{"compound": "ferroelectric orthorhombic HfO2", "system": "interstitial Cr", "method": "DD-RSH-CAM", "nearest-neighbor Cr-O distance (charge state +4) [angstrom]": 1.84, "nearest-neighbor Cr-O distance (charge state +3) [angstrom]": 1.88, "nearest-neighbor Cr-O distance (charge state +2) [angstrom]": 1.91, "nearest-neighbor Cr-O distance (charge state +1) [angstrom]": 1.93, "nearest-neighbor Cr-O distance (charge state 0) [angstrom]": 1.94}